DFT results

ThO(CO3) in P-62c / r2SCAN+rVV10 / density 7.42 g/cm³ / energy above competing phases -15 meV/atom / cohesive energy 7.14 eV/atom